Simulation summary

Mg2HfGeO6 (R3); WC (remark: doubtful: it includes the strain energy of another functional's geometry); energy of mixing ΔE_mix (reference states: MgGeO3 and MgHfO3, both in space group R-3): 32.64 meV per atom